Simulation summary

Within HISS, an O vacancy near the interface of amorphous Al2O3 on amorphous InGaZn4O7 (0.1 Å into the amorphous Al2O3 from interface 1, at a site bonded to 2 Al + 2 Zn) (remark: one site in one model; shallow levels aren't counted; a nearby site is lower; a lower state of another sort isn't counted; a lower structure may be missing) is found to have a stable charge with the Fermi level at the VBM of amorphous InGaZn4O7 of 2 e and a stable charge with the Fermi level at the CBM of amorphous InGaZn4O7 of 0.00 e.